Simulation summary

According to r2SCAN-L, MoAg [Amm2] (remark: doubtful: it includes the strain energy of another functional's geometry) has an E_f of 0.50 eV per atom.
According to DFT (LDA), Ag2AuGaF6 [C2/m] (remark: doubtful: it includes the strain energy of another functional's geometry) has an E_f of -1.64 eV per atom.
According to DFT (r2SCAN), ZnNiO2 [Pmmm] has a v_t (polycrystal) of 3.593 km s⁻¹ and a Debye temperature derived from elastic moduli of 567.6 K.
According to SOGGA, FrBiBr6 [R-3] has a lowest ω_opt(Γ) (< 0 if imaginary) of 18.31 cm⁻¹.
According to DD-PBE0, RbScTe2 [P63/mmc] (keeping the RbYTe2 lattice) has a calculated energy gap of 1.88 eV.
At the revM11 level, CdZn2O3 [Cmc21] shows a calculated energy gap of 7.65 eV.
According to hybrid DFT (HSE06), TlGeI3 [R-3] has a mean atomic volume of 46.3 Å³ per atom.
According to PBEsol on HSE06 bands with spin–orbit coupling, chalcopyrite silver aluminium sulfide ((110) biaxial strain, ε = +2.4%) has an isotropic average of the electron mobility at T = 300 K of 301.6 cm² V⁻¹ s⁻¹, a 300 K electron mobility averaged within the strain plane of 303.5 cm² V⁻¹ s⁻¹ and a mobility of electrons along the normal to the strained plane at T = 300 K of 297.8 cm² V⁻¹ s⁻¹.